Calculated properties

| compound | space group | case | functional | remark | result |
|---|---|---|---|---|---|
| In₄GaAl₃N₈ | Pm | neutral In-site vacancy (site 3 of 4), 32-atom cell | DFT-PBEsol | - | net spin magnetisation per cell 3 Bohr magnetons; largest local spin magnetic moment μ_spin 0.522 Bohr magnetons |
| Al₄P₃As | Pmm2 | neutral Al-site vacancy (next to 4 P), 32-atom cell | DFT-r2SCAN | - | net spin magnetisation per cell 3 Bohr magnetons; largest local spin magnetic moment μ_spin 0.387 Bohr magnetons |
| Rb2NiF4 | I4/mmm | Al substituting for Ni, 1 in 4 | DFT-r2SCAN | - | net spin magnetisation per cell 1 Bohr magnetons; largest local spin magnetic moment μ_spin 1.721 Bohr magnetons |
| BaBi₂Al₂O₇ | R32 | Bi-site Ge, 1 in 8 | DFT-PBEsol | - | net spin magnetisation per cell 1 Bohr magnetons; largest local spin magnetic moment μ_spin 0.117 Bohr magnetons |
| ZnS | P3m1 | Ta substituting for Zn (site 2 of 8), 1 in 24 | DFT-PBEsol | doubtful: the moment doesn't fit the electron count, so bands are partly filled on this k-mesh | net spin magnetisation per cell 1.5 Bohr magnetons; largest local spin magnetic moment μ_spin 0.686 Bohr magnetons |
| Fe₃Sn | P6₃/mmc | Sn-site Zn, 1 in 6 | HSE12s | doubtful: the cells may differ in a second way, such as a distortion that only some of them made, so their differences needn't come from the stated change | net spin magnetisation per cell 57.21 Bohr magnetons; largest local spin magnetic moment μ_spin 3.387 Bohr magnetons |
| BeLa₃LuS₇ | P6₃ | S-site P (site 1 of 3), 1 in 14 | SOGGA | doubtful | net spin magnetisation per cell 0.945 Bohr magnetons |
| CsNbP₂O₈ | C2/m | O-site F (site 1 of 3), 1 in 24 | DFT-r2SCAN | - | net spin magnetisation per cell 1 Bohr magnetons; largest local spin magnetic moment μ_spin 0.203 Bohr magnetons |
| orthorhombic perovskite BaTiO₃ | - | Ti-site Ru, 1 in 6 | DFT-PBEsol | - | net spin magnetisation per cell 2 Bohr magnetons; largest local spin magnetic moment μ_spin 1.118 Bohr magnetons |
| BaScAsO5 | C2/c | neutral Sc vacancy, 32-atom cell | vdW-DF2 | - | net spin magnetisation per cell 3 Bohr magnetons; largest local spin magnetic moment μ_spin 0.656 Bohr magnetons |
| Al₆C₃N₂ | R3̄m | Al-site Fe (next to 3 C), 1 in 24 | DFT (LDA) | doubtful: the moment doesn't fit the electron count, so bands are partly filled on this k-mesh | net spin magnetisation per cell 3.889 Bohr magnetons; largest local spin magnetic moment μ_spin 2.690 Bohr magnetons |
| Rb₂MoO₂S₂ | C2/c | Mo-site Nb, 1 in 4 | DFT-r2SCAN | - | net spin magnetisation per cell 1 Bohr magnetons; largest local spin magnetic moment μ_spin 0.347 Bohr magnetons |
| ScAlO₃ perovskite | Pnma | Sc-site Sr, 1 in 8 | PBEsol+U | - | net spin magnetisation per cell 0.967 Bohr magnetons; largest local spin magnetic moment μ_spin 0.141 Bohr magnetons |
| AgNCO | P2₁/m | Ag-site Ni, 1 in 8 | r2SCAN+rVV10 | - | net spin magnetisation per cell 1 Bohr magnetons; largest local spin magnetic moment μ_spin 0.978 Bohr magnetons |
| In₃GaP₃As | P3m1 | neutral P-site vacancy (next to 4 In), 32-atom cell | HSEsol | doubtful | net spin magnetisation per cell 0.500 Bohr magnetons; largest local spin magnetic moment μ_spin 0.056 Bohr magnetons |
| LiHSe | Cc | neutral Li vacancy, 72-atom cell | DFT-HSE06 | doubtful | net spin magnetisation per cell 1 Bohr magnetons |
| NiWO4 | P2/c | Bi substituting for Ni, 1 in 4 | DFT-r2SCAN | not the ground state | net spin magnetisation per cell 5 Bohr magnetons; largest local spin magnetic moment μ_spin 1.608 Bohr magnetons |
| In₂AsSb | P1 | neutral As-site vacancy (site 2 of 2), 32-atom cell | WC | doubtful | net spin magnetisation per cell 0.367 Bohr magnetons; largest local spin magnetic moment μ_spin 0.051 Bohr magnetons |
| Li₄Cl₃Br | Pm3̄m | Li-site Pb (next to 6 Cl), 1 in 32 | PBEsol+SOC | doubtful | net spin magnetisation per cell 0.339 Bohr magnetons; largest local spin magnetic moment μ_spin 0.115 Bohr magnetons; largest absolute orbital contribution to an atom's magnetic moment 0.225 Bohr magnetons |
| Mg5ZnO6 | R32 | N substituting for O (site 1 of 3), 1 in 24 | DFT (LDA) | - | net spin magnetisation per cell 0.999 Bohr magnetons; largest local spin magnetic moment μ_spin 0.455 Bohr magnetons |
| In₂GaTeSe₂ | P3m1 | Ga-site Si (next to 1 In and 3 Se), 16.7% Si | HSE06+D3(BJ) | doubtful | net spin magnetisation per cell 0.500 Bohr magnetons; largest local spin magnetic moment μ_spin 0.059 Bohr magnetons |
| AlSb | - | Al-site Au, 1 in 27 | DFT-r2SCAN | doubtful: the moment doesn't fit the electron count, so bands are partly filled on this k-mesh | net spin magnetisation per cell 1.25 Bohr magnetons; largest local spin magnetic moment μ_spin 0.138 Bohr magnetons |
| ZrO2 | P42/nmc | Ru substituting for Zr, 1 in 16 | DFT-PBEsol | - | net spin magnetisation per cell 2 Bohr magnetons; largest local spin magnetic moment μ_spin 1.161 Bohr magnetons |
| LaAgCdP2 | P3m1 | neutral P vacancy (next to 3 Ag, 1 Cd and 3 La), 45-atom cell | DFT-HSE06 | doubtful | net spin magnetisation per cell 0.250 Bohr magnetons; largest local spin magnetic moment μ_spin 0.023 Bohr magnetons |